First-principles data

Crystal, Symmetry, System, Functional, Calculated electronic band gap [eV]
VWN2Se2, P4/mmm, -3% biaxial strain in the (001) plane, PBE, 0.00